{"compound": "potassium silver telluride (K5AgTe3)", "space_group": "P-62m, no. 189", "method": "PBEsol", "cell length a [Å]": 9.351, "unit cell dimension c [Å]": 4.988, "mass per unit volume [g cm⁻³]": 3.017, "⟨d_NN⟩ [Å]": 3.111, "shortest K–X distance (X in the first shell) [Å]": 3.325, "d_max from K to its first coordination shell [Å]": 3.595}
{"compound": "Ti7CN6", "space_group": "R-3m, no. 166", "system": "-2.4% uniaxial strain along [0001]", "method": "PBE", "cell length a [Å]": 3.032, "unit cell dimension c [Å]": 50.44, "mass per unit volume [g cm⁻³]": 5.349, "⟨d_NN⟩ [Å]": 2.118, "shortest N–X distance (X in the first shell) [Å]": 2.115, "d_max from N to its first coordination shell [Å]": 2.148}
{"compound": "calcium yttrium chromium oxide (CaY2CrO6)", "space_group": "R-3, no. 148", "system": "-3% biaxial strain in the (0001) plane", "method": "PBEsol", "cell length a [Å]": 5.512, "unit cell dimension c [Å]": 13.60, "mass per unit volume [g cm⁻³]": 5.093, "⟨d_NN⟩ [Å]": 1.983, "shortest Cr–X distance (X in the first shell) [Å]": 1.897, "d_max from Cr to its first coordination shell [Å]": 1.897}
{"compound": "tantalum niobium nitride (Ta2NbN3)", "space_group": "P-62m, no. 189", "system": "+3% uniaxial strain along [0001]", "method": "PBEsol", "cell length a [Å]": 5.154, "unit cell dimension c [Å]": 5.967, "mass per unit volume [g cm⁻³]": 12.02, "⟨d_NN⟩ [Å]": 2.077, "shortest Ta–X distance (X in the first shell) [Å]": 2.026, "d_max from Ta to its first coordination shell [Å]": 2.170}
{"compound": "Zr4Fe2In5 intermetallic", "space_group": "P2/m, no. 10", "method": "PBE", "cell length a [Å]": 7.581, "unit-cell edge length b [Å]": 3.300, "unit cell dimension c [Å]": 9.131, "β angle of the conventional unit cell [°]": 94.70}
{"compound": "SnGeSSe3", "space_group": "Pm, no. 6", "system": "+2.4% biaxial strain in the (001) plane", "method": "PBE+D3(BJ)", "cell length a [Å]": 6.510, "unit-cell edge length b [Å]": 3.773, "unit cell dimension c [Å]": 11.38, "mass per unit volume [g cm⁻³]": 5.471, "⟨d_NN⟩ [Å]": 2.609, "shortest Ge–X distance (X in the first shell) [Å]": 2.503}
{"compound": "hafnium zirconium oxide (Hf3ZrO8)", "space_group": "P-42m, no. 111", "method": "r2SCAN", "cell length a [Å]": 5.067, "unit cell dimension c [Å]": 5.209, "mass per unit volume [g cm⁻³]": 9.370, "⟨d_NN⟩ [Å]": 2.059, "shortest Zr–X distance (X in the first shell) [Å]": 2.076, "d_max from Zr to its first coordination shell [Å]": 2.076}
{"compound": "zirconium tungsten molybdenum nitride (ZrWMo4N6)", "space_group": "P3m1, no. 156", "system": "at 8 GPa", "method": "PBEsol", "cell length a [Å]": 2.840, "unit cell dimension c [Å]": 17.07, "mass per unit volume [g cm⁻³]": 10.34, "⟨d_NN⟩ [Å]": 2.149, "shortest Mo–X distance (X in the first shell) [Å]": 2.125, "d_max from Mo to its first coordination shell [Å]": 2.184}
{"compound": "scandium tantalum oxide (ScTaO4)", "space_group": "P-4m2, no. 115", "system": "at 3 GPa", "method": "PBEsol", "cell length a [Å]": 3.473, "unit cell dimension c [Å]": 5.107, "mass per unit volume [g cm⁻³]": 7.815, "⟨d_NN⟩ [Å]": 2.012}
{"compound": "Nb3TaO8", "space_group": "C222", "method": "PBEsol", "cell length a [Å]": 5.672, "unit-cell edge length b [Å]": 8.730, "unit cell dimension c [Å]": 5.680, "mass per unit volume [g cm⁻³]": 6.939, "⟨d_NN⟩ [Å]": 1.992, "shortest O–X distance (X in the first shell) [Å]": 1.959}
{"compound": "HfZr2Ni3Al3 intermetallic", "space_group": "Amm2, no. 38", "system": "+1.5% biaxial strain in the (001) plane", "method": "PBE", "cell length a [Å]": 3.560, "unit-cell edge length b [Å]": 12.06, "unit cell dimension c [Å]": 6.797, "mass per unit volume [g cm⁻³]": 7.034, "⟨d_NN⟩ [Å]": 2.581, "shortest Hf–X distance (X in the first shell) [Å]": 2.737}
{"compound": "TaSi3C4", "space_group": "P3m1, no. 156", "system": "-3% uniaxial strain along [11-20]", "method": "r2SCAN", "cell length a [Å]": 3.128, "unit cell dimension c [Å]": 21.23, "mass per unit volume [g cm⁻³]": 5.891, "⟨d_NN⟩ [Å]": 1.910, "shortest Si–X distance (X in the first shell) [Å]": 1.880, "d_max from Si to its first coordination shell [Å]": 1.914}
{"compound": "TiPb2S6", "space_group": "P-3m1", "system": "+0.75% biaxial strain in the (0001) plane", "method": "PBE+D3(BJ)", "cell length a [Å]": 3.711, "unit cell dimension c [Å]": 16.68, "mass per unit volume [g cm⁻³]": 5.463, "⟨d_NN⟩ [Å]": 2.607, "shortest Pb–X distance (X in the first shell) [Å]": 2.664, "d_max from Pb to its first coordination shell [Å]": 2.669}
{"compound": "Mo2Ru3Ag3 intermetallic", "space_group": "Amm2, no. 38", "method": "PBEsol", "cell length a [Å]": 4.443, "unit-cell edge length b [Å]": 5.541, "unit cell dimension c [Å]": 9.729, "mass per unit volume [g cm⁻³]": 11.35, "⟨d_NN⟩ [Å]": 2.620, "shortest Ru–X distance (X in the first shell) [Å]": 2.497}
{"compound": "magnesium cadmium zinc sulfide (MgCdZnS3)", "space_group": "P3m1, no. 156", "system": "-1.2% biaxial strain in the (0001) plane", "method": "PBE", "cell length a [Å]": 3.970, "unit cell dimension c [Å]": 19.96, "mass per unit volume [g cm⁻³]": 3.637, "⟨d_NN⟩ [Å]": 2.419, "shortest Zn–X distance (X in the first shell) [Å]": 2.347, "d_max from Zn to its first coordination shell [Å]": 2.412}
{"compound": "niobium cobalt silicide (Nb3Co2Si)", "space_group": "Fd-3m, no. 227", "measured": "a = 11.196 Å (eta (unfilled Ti2Ni type))", "method": "PBE", "cell length a [Å]": 11.19}